[HSE] Ge-on-In substitutional defect near the amorphous HfO2/amorphous In3GaZn2O8 heterointerface, z = 0.7 Å into a-In3GaZn2O8 (z = 0 at interface 2), bonding neighbors: 6 O (remark: one site in one model; one charge is only metastable; this method missed its lab check; includes rebonding): unrelaxed trap level (0 → +1, initial-state geometry) above the valence band top of amorphous In3GaZn2O8 = 1.67 eV, Franck-Condon relaxation energy in charge state +1 after the vertical transition from 0 = 2.14 eV, mass-weighted atomic displacement on charge capture or emission, ΔQ (+1/0) = 13.5 amu^½ Å
[transition-state theory on PBE0-D3(BJ) on r2SCAN+rVV10 geometries] MgAl2O4 (amorphous), one N2 molecule (remark: not checked against measurements; a learned potential made the glass; uncertain by an order of magnitude or more; a real film may be far more permeable; in some cells a lower path may be missing, or what the saddle joins is unconfirmed, or the top is approximate, as no saddle converged, or the gas is partly an ion, which semilocal DFT favours): common logarithm of the infinite-dilution permeability in mol m⁻¹ s⁻¹ Pa⁻¹ at T = 25 °C (median of 5 supercells) = -82.6, common logarithm of the infinite-dilution permeability in mol m⁻¹ s⁻¹ Pa⁻¹ at T = 200 °C (median of 5 supercells) = -57.8, common logarithm of the infinite-dilution permeability in mol m⁻¹ s⁻¹ Pa⁻¹ at T = 400 °C (median of 5 supercells) = -45.2
[HSE06 on r2SCAN geometries] Mo-doped cubic SrTiO3 (Pm-3m) with 12.5% of the Ti sites substituted (2.1×10²¹ cm⁻³), periodic neutral impurities, r2SCAN lattice of the undoped host, spin-orbit coupling neglected (remark: not checked against measurements; its carriers are neither clearly free nor bound): theoretical impurity-band centre of the third-lowest majority-spin in-gap band, measured from the valence-band maximum = 3.33 eV, theoretical bottom of the third-lowest majority-spin impurity band in the gap (above the valence band edge) = 2.61 eV, theoretical top of the third-lowest majority-spin impurity band in the gap (above the valence band edge) = 3.49 eV, electron filling of the third-lowest in-gap impurity band in the majority-spin channel = 4.0 %, share on Mo of the third-lowest majority-spin impurity band in the gap = 57 %, share on Mo's neighbors of the third-lowest majority-spin impurity band in the gap = 13 %
[r2SCAN-D4//ωB97X-D3(BJ)] reaction RhF6(g) + SiH3N(CH3)2(g) → Rh(N(CH3)2)F5(g) + SiH3F(g) (ligand exchange) (remark: not checked against measurements; spin-contaminated): enthalpy change from reactants to products at 298 K = -297.1 kJ/mol
[harmonic transition-state theory on RPBE//rev-vdW-DF2] reaction MoHCp(CO)3* → MoH(CO)3* + (Cp)* on Mo(110) precovered with 11.4 O per nm², cell cross-section 1.75 nm^2 (remark: the layer has a lower arrangement that the search missed; the barrier may be far too high, as the path may not begin at the reactant's lowest pose; the layer rearranges into a higher form than its reference, and a lower one may exist; DFT didn't follow the whole path; may be too fast, as any rise to the separated fragments isn't counted): log10 of the reactive sticking coefficient at 300 °C, neglecting site blocking by the layer = -43.7
[harmonic transition-state theory on rev-vdW-DF2] reaction Ni(iPr-amd)* → Ni* + iPr-amd* on Al-terminated NiAl(100), iPr-amd: N,N'-diisopropylacetamidinate (remark: this method missed its lab check on barriers; no saddle was found on the path): log10(k_1/s⁻¹), forward step, T = 200 °C = 5.9, log10(k_1/s⁻¹), forward step, T = 300 °C = 7.3, log10(k_1/s⁻¹), forward step, T = 400 °C = 8.4, log10(k_rev/s⁻¹) at 300 °C, per site at unit coverages = 3.9
[r²SCAN] Ti3SiC2 (P63/mmc), interstitial Pt: QTAIM atomic charge q(Pt) = -2.01 e, atomic magnetic moment of platinum = 0 μB, relaxation volume = 14.3 Å³, nearest Pt–Si separation = 2.31 Å, nearest Pt–Ti separation = 2.52 Å
[r²SCAN] a-InGaZnO (In:Ga:Zn = 2:1:2), Zn atom (bonded to 5 O; 1.92 Å from the defect) at an O vacancy (charge +2; the missing O was bonded to 2 In, 1 Ga and 1 Zn; nearest metals Ga at 1.6 Å, Zn at 1.9 Å, In at 2.5 Å, In at 2.7 Å and In at 3.3 Å) (remark: not checked against measurements; a learned potential made the glass; includes a lasting rearrangement of the glass; without the cell's charged background, about 0.2 eV higher per unit of positive charge; with the core hole its sign may differ): Zn 1s binding energy shift in the initial-state approximation, relative to the Zn mean in the pristine film = 0.05 eV, Zn 1s BE shift (initial state only, same atom, defective minus pristine) = 0.59 eV
[r²SCAN] corundum-type Ga2O3, Co_Ga center (remark: this charge state isn't settled): d_min(Co–O), q = +3 = 1.79 Å, distance of the Co atom from the lattice site, charge +3 = 0.14 Å
[optB88-vdW on rev-vdW-DF2 geometries] pristine Cu2O(111), ordered monolayer of the carboxylic acid C8H8O2 (R-COOH → RCOO* + H*, R = benzyl, H* on a surface anion), 3.23 molecules per square nanometre, with 1 in the computational cell (remark: not checked against measurements; a non-stoichiometric surface may be more stable; protons moved, so the layer isn't quite the equation's product; includes a rearrangement of the surface): SAM formation energy per molecule vs the unfunctionalized surface and gas-phase precursor (negative if exothermic) = -2.09 eV
[r2SCAN+rVV10] fluorinated anatase TiO2(101), with 5.2 terminal F and 5.2 bridging F per nm², after adsorbing 1.7 HF per nm², 1.16 nm^2 surface supercell (remark: a rebuilt layer, which a real surface needn't reach): E_vac(modified) − E_vac(unmodified), each relative to the potential deep in the slab = -0.85 eV
[RPBE on rescaled r2SCAN geometries] TiC (Fm-3m), cleavage along the (211) plane, cleavage plane bisecting an atomic layer, C and Ti terminations on the two sides (remark: not checked against measurements; may depend on the slab's thickness; the clean faces are a reconstruction, which may need heat to form): Griffith work of fracture after relaxation in a 1×1 in-plane cell (both fracture surfaces together) = 5.44 J/m²
[harmonic transition-state theory on r2SCAN+rVV10//rev-vdW-DF2] elementary step HCOOH* → CHOH* + O* on the Ru(0001) surface precovered by 1.3 chd nm⁻², 1.59 nm² cell, chd: 1,3-cyclohexadiene (remark: the same calculation in rev-vdW-DF2 missed its lab check on clean surfaces' barriers; the search may have missed a lower arrangement of the layer; any barrier to entering the layer is left out): log10 of the reactive sticking coefficient at 300 °C, neglecting site blocking by the layer = -2.2
[HSE06 on r2SCAN geometries] a-InGaZnO (In:Ga:Zn = 2:3:1), Ga atom (bonded to 4 O; 3.96 Å from the defect) at an O vacancy (charge 0; the missing O was bonded to 1 In and 2 Ga; nearest metals Ga at 1.6 Å, In at 1.7 Å, Ga at 2.8 Å, Ga at 3.2 Å and Ga at 3.6 Å) (remark: such values missed their lab check; a learned potential made the glass; includes a lasting rearrangement of the glass): ⁷¹Ga NMR quadrupolar coupling parameter C_Q = 21.7 MHz
[optB88-vdW//rev-vdW-DF2] SiH4 on nickel-terminated δ-Ni2Si(100) (axes b < a < c) with a pre-existing silicon coverage of 13.4 atoms per nm², cell cross-section 1.05 nm^2 (remark: the same calculation in rev-vdW-DF2 missed its lab check on clean surfaces; it binds differently on the clean surface): change in E_ads with respect to the pristine surface (positive = less strongly bound) = 1.21 eV
[HSE] MgO (Fm-3m), Li_Mg–Na_Mg complex, charge 0, spin 1, about C2v symmetry, nucleus: Mg with 6 O at 2.07 to 2.15 Å, 2.15 Å from the atom with the most spin, mean of 4 alike (remark: HSE06, which gave the structure, may spread the hole too far; the isotropic part lacks core polarization): isotropic HFCC of magnesium-25 = 1.13 MHz, ²⁵Mg axial hyperfine parameter b (A∥ = a + 2b) = -0.10 MHz
[r²SCAN] rutile SnO2 (P4_2/mnm), C_O center, M_tot = 0 μ_B at q = +6, M_tot = 1 μ_B at q = +5 (remark: it has rearranged away from the named sites; the same atoms are lower as another defect; one charge is never the lowest (negative U); an unsure charge correction): mass-weighted structural difference ΔQ = (Σ m_i ΔR_i²)^½ between charge states +6 and +5 = 3.08 amu^½ Å, peak atomic displacement for the +6/+5 charge-state pair = 0.14 Å
[PBEsol on HSE06 geometries] β-Si3N4 (P6_3/m), C_Si–Mg_Si complex, charge -1, spin 1/2, about C1 symmetry, nucleus: Si with 4 N at 1.68 to 1.75 Å, 3.25 Å from the atom with the most spin (remark: the isotropic part lacks core polarization): isotropic ²⁹Si hyperfine parameter A_iso = 11.4 MHz, b(²⁹Si) (A∥ = a + 2b) = -0.68 MHz
[GGA-PBEsol] clean Ge(001)-2×1, band of the antisymmetric As-H stretch of AsH2 bonded to Ge (one mode per cell) at the reacting site after the step AsH3(g) → AsH2* + H* (at the two atoms of one dimer (bare Ge and bare Ge)), 2.6 nm² cell (remark: the product may have lower forms): average length of the bonds undergoing the stretching vibration = 1.537 Å
[rev-vdW-DF2//r2SCAN+rVV10] pristine GaSb(110), etch step CH3F(g) → CH3 (on 1 Sb) + F (on 1 Ga) (CH3F breaking its C-F bond), supercell cross-section 1.58 nm² (remark: not checked against measurements): adsorption energy ΔE_ads of the unreacted species (more negative = more strongly bound) = -0.31 eV, relative energy of the product (separated reactants = 0) = -1.26 eV
[PBEsol on HSE06 geometries] HfSiO4 (I4_1/amd), F_O–P_Si complex, charge +1, spin 1/2, about Cs symmetry, nucleus: Hf with 7 O at 2.09 to 2.26 Å and 1 F at 2.22 Å, 3.52 Å from the atom with the most spin (remark: this charge is never the stable one; the isotropic part lacks core polarization): ¹⁷⁷Hf isotropic hyperfine parameter a_iso = 17.6 MHz, axial part (A∥ − A_iso)/2 of the ¹⁷⁷Hf hyperfine tensor = 1.79 MHz
[r2SCAN+rVV10] lutetium-doped Hf0.5Zr0.5O2, antipolar orthorhombic phase (Pbca), 6.25% of cation sites doped, 1.56% of oxygen sites vacant as compensation, 0% biaxial strain relative to the polar phase's (001) plane, lowest-energy orientation for this phase, one Hf15Zr15Lu2O63 SQS cell: effective coordination number of O = 3.4, mean bond length around O = 2.144 Å
[r2SCAN+rVV10] aminated (001)-oriented monoclinic HfO2 with surface densities of 3.8 nm⁻² for bridging NH2 and 3.8 nm⁻² for bridging OH, surface Hf atom (bonded to 6 O; 1.7 Å below the adsorbate-free surface's top heavy atom) beside reacted O3 (split into HO2 (with H from the slab, on Hf) and H2NO (with NH2 from the slab, with no bond to the surface)), surface coverage 0.95 nm⁻² (remark: the surface is metastable, as it has a lower form; other products may be lower): shortest Hf–O bond length = 1.98 Å, longest Hf-O bond distance = 2.21 Å
[ωB97M-V//ωB97X-D3(BJ)] gaseous V(NtBu)F2, name: (tert-butylimido)difluorovanadium (remark: not checked against measurements): EA_adiab = 1.84 eV